Calculated properties

compound  case  theory  remark  transition level above valence band of Si (0/-1) [eV]
interstitial hydrogen near the SiO2/Si(111) heterointerface  site in a-SiO2 at 5.3 Å from interface no. 2, bound to 1 O in the +1 state and to 1 Si in the -1 state  TASK  one site in one model; a metastable level in HSE06; the same calculation in HSE06 missed its lab check  0.10